Simulation summary

## TiSe [P63/mmc], -0.5% uniaxial strain along [0001]
LDA (VWN) results
mean density of states in a window of roughly ±0.2 eV centred on E_F: 0.587 states/eV per atom
Fermi-surface average of v_F: 2.449 10⁵ m/s

## C1 Cu1 Nb2 S2 [P3m1]
r2SCAN results
mean density of states in a window of roughly ±0.2 eV centred on E_F: 0.247 states/eV per atom

## SrIr3B2 [P6/mmm]
AM05+U results
mean density of states in a window of roughly ±0.2 eV centred on E_F: 0.174 states/eV per atom

## Al1 N1 Si1 Ti1 [P63mc]
PBEsol results
mean density of states in a window of roughly ±0.2 eV centred on E_F: 0.593 states/eV per atom

## La2Ag2SbP [P-6m2]
PBEsol results
mean density of states in a window of roughly ±0.2 eV centred on E_F: 0.880 states/eV per atom
shear modulus (VRH average): 37.89 GPa
isotropic Young's modulus in the Voigt–Reuss–Hill (VRH) scheme: 98.24 GPa
directionally averaged bare plasma frequency: 3.113 eV
ħω_p,ab: 3.270 eV
c-axis Drude plasma frequency: 2.773 eV

## Ag2 Zn1 [Fmmm]
WC results
mean density of states in a window of roughly ±0.2 eV centred on E_F: 0.270 states/eV per atom
Fermi-surface average of v_F: 11.44 10⁵ m/s

## ilmenite TiFeO3
vdW-DF2 results
mean density of states in a window of roughly ±0.2 eV centred on E_F: 0.387 states/eV per atom
spin polarization P close to the Fermi level: -100 %
highest spin moment of any atom: 3.521 Bohr magnetons
experiment: ordered moment = 4 μB (ilmenite, for Fe)

## Ba1 In1 Pd1 Zn2 [Imm2], pressurized to 2 GPa
r2SCAN+SOC results
mean density of states in a window of roughly ±0.2 eV centred on E_F: 0.497 states/eV per atom

## Ca1 Cu2 In1 [Fm-3m]
AM05 results
mean density of states in a window of roughly ±0.2 eV centred on E_F: 0.467 states/eV per atom
Fermi-surface average of v_F: 7.312 10⁵ m/s

## Al6 La2 Pd1 [P-3m1]
r2SCAN results
mean density of states in a window of roughly ±0.2 eV centred on E_F: 0.556 states/eV per atom

## Pt1 Ru1 Sc2 [P4/mmm]
r2SCAN results
mean density of states in a window of roughly ±0.2 eV centred on E_F: 0.234 states/eV per atom

## VRuIrGa [F-43m], at 3 GPa
r2SCAN results
mean density of states in a window of roughly ±0.2 eV centred on E_F: 0.666 states/eV per atom
Fermi-surface average of v_F: 1.812 10⁵ m/s
spin polarization P close to the Fermi level: 97.14 %
highest spin moment of any atom: 1.070 Bohr magnetons